- In₈Te₄Se₃S, isolated sheet: r²SCAN (remark: doubtful: it includes the strain energy of another functional's geometry) mixing energy relative to isostructural In₂TeSe and In₂TeS sheets -0.346 meV per atom
- In₄Te₂SeS, isolated sheet: PET-OMat-S (machine-learned potential) (remark: doubtful: the cell and its end members may not have kept one structure) mixing energy relative to isostructural In₂TeSe and In₂TeS sheets -0.536 meV per atom